N12 predicts that the (11-20) face of rhombohedral Na2TiTeO6 (R-3) (8.1-Å-thick slab) has a conduction band minimum below the vacuum level of 4.61 eV.
HSE06 hybrid DFT gives the (11-20) face of rhombohedral Cd3Hg2STe4 (R3m) (9.0-Å-thick slab) an ionization energy of 5.70 eV.